{"formula": "Sr2Pd3Pt", "sg": "R-3m, #166", "xc": "r²SCAN", "Fermi-level DOS including spin-orbit effects [per eV per atom]": 0.50}
{"formula": "La2AuGa3Al4", "sg": "P-4m2, #115", "xc": "r²SCAN", "Fermi-level DOS including spin-orbit effects [per eV per atom]": 0.22}
{"formula": "Sc2Pd5Au5", "sg": "C2/m", "xc": "r²SCAN", "NN Sc–Pd separation [Å]": 2.78, "NN Pd–Au separation [Å]": 2.83, "NN Sc–Au separation [Å]": 2.83}
{"formula": "FrBr4", "sg": "P21/c, #14", "xc": "r2SCAN+rVV10", "ΔEf [eV per atom]": -0.86}
{"formula": "Sc5Bi3", "sg": "P63/mcm, #193", "xc": "r²SCAN", "magnetic moment per atom [μ_B/atom]": 0.19}
{"formula": "Pd5AgP", "sg": "P4/mmm, #123", "xc": "r²SCAN", "K0 [GPa]": 165}
{"formula": "La3CoAg", "sg": "C2/m, #12", "xc": "r²SCAN", "imaginary part of the interband dielectric function at 3 eV": 11, "imaginary part of the interband dielectric function at 5 eV": 4.6}
{"formula": "Nb4GeC3", "sg": "P63/mmc, #194", "xc": "r²SCAN", "Fermi-level DOS projected onto Nb 4d orbitals (per eV per Nb atom)": 0.56, "Fermi-level DOS projected onto Ge 4s orbitals (per eV per Ge atom)": 0.073, "Fermi-level DOS projected onto Ge 4p orbitals (per eV per Ge atom)": 0.41, "Fermi-level DOS projected onto C 2p orbitals (per eV per C atom)": 0.14}
{"formula": "BaSn2VF8", "sg": "P-1", "xc": "r2SCAN+U shifted to the HSE06 gap", "static refractive index n(0)": 1.77, "electronic contribution to the dielectric constant": 3.14, "refractive index at a wavelength of 589 nm": 1.87, "Δn (long-wavelength limit)": 0.294, "optical birefringence at 589 nm": 0.409, "direct absorption edge (α = 1 μm⁻¹) [eV]": 2.28}
{"formula": "B2 VFe", "xc": "r²SCAN", "real part of the dielectric constant at a wavelength of 633 nm": 3.5, "optical dielectric constant (imaginary part, 633 nm)": 16}
{"formula": "SrZrV2O8", "sg": "P-3m1, #164", "xc": "r2SCAN shifted to the HSE06 gap", "index of refraction at 589 nm for light polarized perpendicular to the c-axis": 1.97, "refractive index for 589 nm light polarised parallel to the c-axis": 2.05}
{"formula": "Li2Cu2HfS4", "sg": "C2/m, #12", "xc": "r²SCAN", "main component Vzz of the EFG tensor at Li [×10²¹ V/m²]": 0.119, "η of the EFG at Li": 0.12, "abs(CQ) for Li [MHz]": 0.115, "position of the highest-frequency peak in the lithium NQR spectrum [MHz]": 0.058, "main component Vzz of the EFG tensor at Cu [×10²¹ V/m²]": 0.86, "η of the EFG at Cu": 0.99}
{"formula": "Hf2Pd9Bi", "sg": "P4/mmm, #123", "xc": "r²SCAN", "imaginary part of the interband dielectric function at 3 eV": 20, "imaginary part of the interband dielectric function at 5 eV": 7.7}
{"formula": "Tl2CoGeO6", "sg": "R3, #146", "xc": "r2SCAN+U shifted to the HSE06 gap", "static refractive index n(0)": 2.35, "electronic contribution to the dielectric constant": 5.53, "refractive index at a wavelength of 589 nm": 2.57, "Δn (long-wavelength limit)": 0.195, "optical birefringence at 589 nm": 0.179, "direct absorption edge (α = 1 μm⁻¹) [eV]": 1.93}
{"formula": "La7Ru2Sn2", "sg": "Imm2", "case": "119Sn Mössbauer spectrum", "xc": "r²SCAN", "Sn Mössbauer shift δ (w.r.t. CaSnO3 or SnO2) [mm/s]": 1.91, "Sn quadrupole splitting [mm/s]": 0.63, "main component Vzz of the EFG tensor at Sn [×10²¹ V/m²]": -6.91, "η of the EFG at Sn": 0.80}
{"formula": "Pt3Bi4", "sg": "C2/m", "xc": "r²SCAN", "remark": "metallic, and in good metals electrons carry most of the heat", "ratio of bulk modulus to shear modulus": 2.92, "vl [km/s]": 2.97, "transverse wave speed cT [km/s]": 1.44, "average acoustic velocity [km/s]": 1.62, "Debye temperature [K]": 165, "minimum phonon thermal conductivity [W m-1 K-1]": 0.38}
{"formula": "Rh4IrIn5", "sg": "P4/mmm, #123", "xc": "r²SCAN", "avg. Bader charge (Rh) [e]": -0.69, "avg. Bader charge (Ir) [e]": -0.93, "avg. Bader charge (In) [e]": 0.74}
{"formula": "BaSr2I6", "sg": "C2/m, #12", "xc": "r2SCAN+rVV10", "electron effective mass [m0]": 0.69}
{"formula": "Sc4RhPd2Au", "sg": "R-3m", "xc": "r²SCAN", "imaginary part of the interband dielectric function at 0.5 eV": 51, "imaginary part of the interband dielectric function at 0.75 eV": 31, "imaginary part of the interband dielectric function at 1 eV": 17, "imaginary part of the interband dielectric function at 1.25 eV": 11, "imaginary part of the interband dielectric function at 1.5 eV": 7.5, "imaginary part of the interband dielectric function at 2 eV": 7.5}
{"formula": "K4BiNp3O12", "sg": "C2/m", "xc": "r²SCAN", "energy offset ΔE to the next same-spin valence band [eV]": 0.39}
{"formula": "C9H11IO3", "sg": "P-1, #2", "xc": "r2SCAN+rVV10", "avg. Bader vol. (C) [Å3]": 8.2, "avg. Bader vol. (H) [Å3]": 5.9, "avg. Bader vol. (O) [Å3]": 15.5, "avg. Bader vol. (I) [Å3]": 47.1}
{"formula": "ScCoAl", "sg": "P-62m, #189", "xc": "r²SCAN", "per-atom electron population of the occupied Sc(3d) states": 1.9, "Sc 3d-band center vs. EF (occupied states) [eV]": -1.90, "per-atom electron population of the occupied Co(3d) states": 8.0, "Co 3d-band center vs. EF (occupied states) [eV]": -1.66, "per-atom electron population of the occupied Al(3p) states": 2.4, "Al 3p-band center vs. EF (occupied states) [eV]": -2.91}
{"formula": "HfNbMo2", "sg": "P4/mmm, #123", "xc": "r²SCAN", "reflectance (λ = 450 nm) [%]": 49, "reflectance (λ = 550 nm) [%]": 51, "reflectance (λ = 633 nm) [%]": 56, "reflectance (λ = 650 nm) [%]": 59}
{"formula": "FeC6H2O4N2·2H2O", "sg": "P-1, #2", "xc": "r2SCAN+rVV10", "Néel point [K]": 24, "mean-field ordering temperature [K]": 51, "Curie–Weiss temperature [K]": -43, "spin-wave bandwidth [meV]": 7.0, "maximum magnon velocity [km/s]": 6.3, "slowest magnon speed [km/s]": 1.2}
{"formula": "Hf4Ni3Al16", "sg": "P4/mmm", "xc": "r²SCAN", "per-atom electron population of the occupied Hf(5d) states": 3.4, "Hf 5d-band center vs. EF (occupied states) [eV]": -2.97, "per-atom electron population of the occupied Ni(3d) states": 9.0, "Ni 3d-band center vs. EF (occupied states) [eV]": -3.08, "per-atom electron population of the occupied Al(3p) states": 2.2, "Al 3p-band center vs. EF (occupied states) [eV]": -4.26}
{"formula": "FrCeS2", "sg": "P63/mmc, #194", "xc": "r2SCAN+rVV10", "valence-band effective DOS at room temperature [per cm³]": 2.3e+21, "energy offset ΔE to the next same-spin valence band [eV]": 0.00, "splitting between the highest spin-up and highest spin-down valence states [eV]": 2.06}
{"formula": "NaCrBr4", "sg": "C2/m, #12", "xc": "r2SCAN+U+rVV10", "hole effective mass along the b axis [m0]": 0.75, "effective hole mass 24° away from the [101] direction [m0]": 2.8}
{"formula": "ZrRu6Al5", "sg": "Immm, #71", "xc": "r²SCAN", "L*": 67, "CIELAB red-green coordinate a*": 2, "b* value": -3, "metric chroma C*ab": 4}
{"formula": "VCoAs", "sg": "Pnma", "xc": "r²SCAN", "avg. Bader charge (V) [e]": 1.11, "avg. Bader charge (Co) [e]": -0.20, "avg. Bader charge (As) [e]": -0.92}
{"formula": "CmIr3P", "sg": "I4mm, #107", "xc": "r²SCAN", "N_6d(EF) of curium in states/(eV·Cm atom)": 0.23, "N_5f(EF) of curium in states/(eV·Cm atom)": 0.11, "Fermi-level DOS projected onto Ir 5d orbitals (per eV per Ir atom)": 0.64, "Fermi-level DOS projected onto P 3p orbitals (per eV per P atom)": 0.17}
{"formula": "YCo2Zn3", "sg": "Imma, #74", "xc": "r²SCAN", "main component Vzz of the EFG tensor at Y [×10²¹ V/m²]": 10.3, "η of the EFG at Y": 0.24, "main component Vzz of the EFG tensor at Co [×10²¹ V/m²]": 2.45, "η of the EFG at Co": 0.62, "abs(CQ) for Co [MHz]": 24.9, "position of the highest-frequency peak in the cobalt NQR spectrum [MHz]": 5.11}
{"formula": "MgMn2(PO4)2", "sg": "P1, #1", "xc": "r2SCAN+U", "electron effective mass m* along a direction tilted 17° from the reciprocal axis a* [m0]": 0.50, "effective electron mass along a direction 16° from [010] [m0]": 0.51, "effective electron mass at 13° to the ab-plane normal [m0]": 0.57}